Computed values

* monoclinic zirconium dioxide, Al_Zr-Al_Zr complex: HSE (remark: the host may rearrange around Al_Zr–Al_Zr(+1); a lower state of Al_Zr–Al_Zr(+1) may be missing) net spin moment (charge +1) 1 μB